Computed values

Q: What does PET-OMat-S (machine-learned potential) give for RhMoTiTa (P4mm) (remark: without LO-TO splitting)?
A: The highest-frequency Γ mode without LO–TO splitting is 285 cm-1.

Q: What does GGA-PBEsol give for ordered NbW0.5Mo0.5 (P4mm) (remark: without LO-TO splitting)?
A: The highest-frequency Γ mode without LO–TO splitting is 257 cm-1.

Q: What does r²SCAN give for Sn2Au4Se3STe2 (P1) (remark: without LO-TO splitting)?
A: The highest-frequency Γ mode without LO–TO splitting is 348 cm-1.

Task: estimate the HSE result for TiFe4Si3 (P4/mmm) (remark: without LO-TO splitting).
Answer: highest-frequency Γ mode without LO–TO splitting 517 cm-1

Q: What does GGA-PBEsol give for Ga5InBAs7 (R3m) (+3% uniaxial strain along [0001], other dimensions held) (remark: without LO-TO splitting)?
A: The highest-frequency Γ mode without LO–TO splitting is 590 cm-1.

Task: estimate the BEEF-vdW result for full-Heusler Fe2TiGe (on the lattice of TiFe2Si) (remark: without LO-TO splitting).
Answer: highest-frequency Γ mode without LO–TO splitting 317 cm-1

Q: What does SevenNet-0 (machine-learned potential) give for PtTe2 (P-3m1) (remark: without LO-TO splitting)?
A: The highest-frequency Γ mode without LO–TO splitting is 121 cm-1.

Task: estimate the PET-OMat-S (machine-learned potential) result for BiTiS2 (P-6m2) (+5.4% shear strain between [11-20] and [0001]) (remark: without LO-TO splitting).
Answer: highest-frequency Γ mode without LO–TO splitting 372 cm-1

Task: estimate the GGA-PBEsol result for TlAgGeF6 (P312) (-3% biaxial strain in the (0001) plane) (remark: without LO-TO splitting).
Answer: highest-frequency Γ mode without LO–TO splitting 571 cm-1

Task: estimate the GGA-PBEsol result for InPdZrLi (F-43m) (remark: without LO-TO splitting).
Answer: highest-frequency Γ mode without LO–TO splitting 380 cm-1

Task: estimate the HSE result for PtRh4 (I4/m) (remark: without LO-TO splitting).
Answer: highest-frequency Γ mode without LO–TO splitting 213 cm-1

Task: estimate the GGA-PBEsol result for Nb3W4 (R-3m) (remark: without LO-TO splitting).
Answer: highest-frequency Γ mode without LO–TO splitting 245 cm-1

Q: What does r2SCAN+rVV10 give for ZrHfS2Te2 (P-3m1) (+1.5% biaxial strain in the (0001) plane) (remark: without LO-TO splitting)?
A: The highest-frequency Γ mode without LO–TO splitting is 302 cm-1.

Task: estimate the PET-OMat-S (machine-learned potential) result for Rh3AsP (I212121) (+2.4% biaxial strain in the (100) plane, other dimensions held) (remark: without LO-TO splitting).
Answer: highest-frequency Γ mode without LO–TO splitting 345 cm-1

Q: What does r²SCAN give for NbScO4 (C2/m) (+2.4% biaxial strain in the (001) plane) (remark: without LO-TO splitting)?
A: The highest-frequency Γ mode without LO–TO splitting is 856 cm-1.

Q: What does GGA-PBEsol give for TiKF2Cl2 (P4/mmm) (remark: without LO-TO splitting)?
A: The highest-frequency Γ mode without LO–TO splitting is 499 cm-1.

Q: What does SOGGA give for V3W (Fm-3m) (remark: without LO-TO splitting)?
A: The highest-frequency Γ mode without LO–TO splitting is 293 cm-1.

Q: What does HSE give for RuWTi2 (Fm-3m) (remark: without LO-TO splitting)?
A: The highest-frequency Γ mode without LO–TO splitting is 282 cm-1.

Task: estimate the PET-MAD-S 1.6 (machine-learned potential) result for CdCsSb (P4/nmm) (on the lattice of CsCdAs) (remark: without LO-TO splitting).
Answer: highest-frequency Γ mode without LO–TO splitting 156 cm-1

Q: What does PET-OMAD-S (machine-learned potential) give for ordered ScAl0.5Ga0.5 (P4/mmm) (remark: without LO-TO splitting)?
A: The highest-frequency Γ mode without LO–TO splitting is 337 cm-1.

Task: estimate the r²SCAN result for Be2MgF6 (P-31m) (remark: without LO-TO splitting).
Answer: highest-frequency Γ mode without LO–TO splitting 637 cm-1

Task: estimate the r²SCAN result for ScLuRb2S4 (P-3m1) (remark: without LO-TO splitting).
Answer: highest-frequency Γ mode without LO–TO splitting 344 cm-1

Task: estimate the GGA-PBEsol result for TaRuAl (I4mm) (remark: without LO-TO splitting).
Answer: highest-frequency Γ mode without LO–TO splitting 337 cm-1

Task: estimate the PET-OMat-S (machine-learned potential) result for MnCa2TeO6 (Fm-3m) (remark: not the ground state; without LO-TO splitting).
Answer: highest-frequency Γ mode without LO–TO splitting 680 cm-1